Computed values

crystal	symmetry	case	functional	remark	electron effective mass [m_0]
Ba2CdB2O6	R-3m, no. 166	-	WC	-	0.43
Ca3WO6	Fm-3m, no. 225	at p = 3 GPa	mBJ	doubtful	1.14
Zr3Pt2NiGe3	P3m1, no. 156	-	DFT-r2SCAN	-	1.14
CsRb2I3Br6	C2/m, no. 12	-	PBEsol+D3(BJ)	-	0.70
Na4In4As3P	P1, no. 1	-	DFT-HSE06	doubtful	0.13
AsH4Br	P4/nmm, no. 129	-	GLLB-SC	-	0.81
Ba4SnGe3O12	P1, no. 1	under biaxial strain of -1% in the (001) plane	DFT-PBEsol	-	0.52
Rb3CoH6	Fm-3m	-	LAK	-	0.77
K2Ag2TiS4	P1, no. 1	-	DFT-r2SCAN	doubtful	5.83
ScOF	Pmmn	-	r2SCAN+D3(BJ)	doubtful	1.90
Mg3Cd2ZnS6	P-4m2	-	DFT-PBEsol	-	0.20
PbH3BrClF	Pnma, no. 62	at p = 4 GPa	rVV10	-	0.76